With LC-ωPBE-D3(BJ)/SMD//B3LYP-D4, we obtain for the aqueous cleavage of the Si-O bond of Si(CH3)2-O in the ring Si(CH3)2O(SiH2O)2 (a cluster model of a low-k organosilicate) by HF with H3O⁺ (3 further explicit waters, etchant at 1 mol/L, its parts already together, direct path with no adduct) (remark: this method missed its lab check) a Gibbs energy barrier at 25 °C (largest rise from the reactants or any minimum reached first) of 87.6 kJ/mol and a log10 of the Eyring rate per bond in s⁻¹ (25 °C, 1 mol/L of preassociated etchant) of -2.6.

Calculations on an O atom (bonded to 1 In, 1 Ga and 2 Zn; 3.38 Å from the defect) at an O vacancy (charge +2; the missing O was bonded to 1 Ga and 3 Zn; nearest metals Zn at 2.2 Å, Ga at 2.2 Å, Zn at 2.2 Å, Zn at 2.6 Å and Ga at 3.2 Å) in amorphous multicomponent oxide with In, Ga and Zn cations in a mole ratio of 2:1:3 with r2SCAN (remark: not checked against measurements; a learned potential made the glass; includes a lasting rearrangement of the glass; without the cell's charged background, about 0.2 eV higher per unit of positive charge; with the core hole its sign may differ) yield an initial-state O 1s binding-energy shift (relative to its element's mean in the defect-free film) of 0.56 eV and an initial-state O 1s binding-energy shift (relative to the same atom without the defect) of -0.12 eV.

Calculations on platinum incorporated on the zinc sublattice (Pt(Zn)) in B4 ZnO (net magnetization 1 μB (q = +1), 0 μB (q = 0)) with HISS (remark: the spin is unsure; such values missed their lab check) yield a vertical photoionization energy (electron release from charge 0) of 2.35 eV and a vertical emission energy if radiative (hole capture at charge 0) of 1.11 eV.

Calculations on Si on Hf's site next to Si on Hf's site in HfSiO4 (I41/amd) (charge +2, spin 1, about C1 symmetry, nucleus: Hf with 8 O at 2.08 to 2.33 Å, 4.01 Å from the atom with the most spin) with HSE06 (remark: the isotropic part lacks core polarization) yield a principal ¹⁷⁷Hf hyperfine value (smallest in size) of -7.73 MHz, a principal ¹⁷⁷Hf hyperfine value (middle in size) of -8.19 MHz and a principal ¹⁷⁷Hf hyperfine value (largest in size) of -8.70 MHz.

With harmonic transition-state theory on optB88-vdW//rev-vdW-DF2, we obtain for the reaction SiCH3* → CH3* + Si* on Sc/Si-terminated ScSi(010) (axes c < a < b) (remark: the same calculation in rev-vdW-DF2 missed its lab check on barriers) a log10 of the forward rate constant in s⁻¹ (200 °C) of 8.7, a log10 of the forward rate constant in s⁻¹ (300 °C) of 9.7, a log10 of the forward rate constant in s⁻¹ (400 °C) of 10.3 and a log10 of the backward rate constant in s⁻¹ (300 °C, per site at unit coverages) of 5.5.

With DD-PBE0 on HSE06 geometries, we obtain for the zinc–lithium complex (Zn(Si)–Li(i)) in c-Si (q = 0, S = 1/2, approximately C1 symmetry) (remark: probably depends on the cell's size) a net spin on all the Li atoms of 0.01 electrons, a net spin on all the Si atoms of 0.92 electrons and a net spin on all the Zn atoms of 0.07 electrons.

Calculations on manganese incorporated on the boron sublattice (Mn(B)) in zinc-blende BAs (ground-state configuration in each charge state) with DD-r²SCAN (remark: not checked against measurements) yield a transition level above valence band (+1/0) of 0.08 eV, a pressure coefficient of the transition level's height above the valence band (+1/0) of 3 meV/GPa and a pressure coefficient of the transition level's depth below the conduction band (+1/0) of -10 meV/GPa.

With r²SCAN+rVV10, we obtain for the band of the O-H stretch of OH bonded to Ga and In (one mode per cell) at the reacting site after the step O-H* + O-AlCl2* → (O)2AlCl* + HCl (earlier: AlCl3 monomer binds at O-H and loses Cl as HCl) on amorphous InGaZnO4 with 6.9 OH per nm² (1.2 nm² cell) (remark: such values missed their lab check in r2SCAN+rVV10; one small patch, and a learned potential made the glass; other bonds also changed, which the equation doesn't show; the product may have lower forms) a harmonic wavenumber of 3805 cm-1, an anharmonic wavenumber (Morse estimate) of 3618 cm-1 and a harmonic wavenumber with D in place of H of 2771 cm-1.

With r²SCAN with HSE06 band edges, we obtain for manganese incorporated on the zirconium sublattice (Mn(Zr)) in ordered Hf0.5Zr0.5O2 (P-1, triclinic) (alloy with an ordered atomic arrangement) (remark: less sure for a partly filled d or f shell; the host's gap may be too narrow; this method missed its lab check) a transition level above valence band (+1/0) of 0.63 eV, a transition level below conduction band (+1/0) of 4.75 eV, a transition level above valence band (0/-1) of 2.36 eV, a transition level below conduction band (0/-1) of 3.02 eV, a transition level above valence band (-1/-2) of 3.01 eV and a transition level below conduction band (-1/-2) of 2.37 eV.

With HSE06 ΔSCF, we obtain for a Si atom (bonded to 1 H at 1.72 Å and 4 Si at 2.33 to 2.52 Å; bonded to the added H; 7.4 Å into the Si from the Si/SiO2 interface at the channel's upper face) at interstitial H (charge -1; 7.4 Å into the Si from the Si/SiO2 interface at the channel's lower face) in a stack of Hf0.5Zr0.5O2/SiO2 gate stack on Si(001) (remark: atoms' shifts narrowly missed their lab check; one small model of the interface; the frozen core made Si's shifts 12% too large in test molecules) a core-level Si 2p binding-energy shift (relative to the same atom without the defect) of -0.45 eV.

With RPBE on rescaled r²SCAN geometries, we obtain for the V_C–N complex in orthorhombic Mo2C (Pbcn, orthorhombic) (remark: not checked against measurements; the lowest interstitial has a host atom off its site, which may take a high barrier to reach; in the undisturbed crystal it would dissolve less, bind to vacancies more strongly and perhaps move faster) a log10 of the vacancies per host atom needed to trap half of the N (100 °C) of -27.0, a log10 of the vacancies per host atom needed to trap half of the N (400 °C) of -15.0 and a log10 of the vacancies per host atom needed to trap half of the N (800 °C) of -9.4.

With HSE06, we obtain for S on O's site next to Sn on Si's site in alpha-quartz SiO2 (P3221) (net spin 0 μB at charge +2 and 1 μB at charge +1, in a metastable form at charge +2) (remark: it has rearranged away from the named sites; one charge is never the lowest (negative U); one vibration describes it poorly; from an extrapolated curve; such barriers missed their lab check, and real ones can be far lower) a Marcus capture barrier (hole capture at charge +1) of 0.49 eV.